{"compound": "PdNiTe4", "space_group": "P2/m", "method": "MS2", "remark": "doubtful: it includes the strain energy of another functional's geometry", "formation energy [eV/atom]": -0.34}
{"compound": "Heusler Ru2AlTi", "space_group": "Fm-3m, #225", "method": "MACE-MPA-0 (machine-learned potential)", "longitudinal speed of sound in a polycrystal [km/s]": 6.474, "transverse speed of sound in a polycrystal [km/s]": 3.599, "elastic Debye temperature [K]": 492.2}
{"compound": "GeTiO3", "space_group": "Pm-3m", "method": "PBE", "shear modulus (Hill average) [GPa]": 82.84, "Young's modulus (Hill average) [GPa]": 215.5, "elastic constant C11 [GPa]": 307.9, "elastic constant C12 [GPa]": 116.3, "elastic constant C44 [GPa]": 75.18}
{"compound": "Al5CuNiPt2", "space_group": "P3m1, #156", "system": "+1.5% [0001] uniaxial strain", "method": "PBEsol", "remark": "doubtful", "energy relative to the unstrained cell [meV/atom]": 0.729}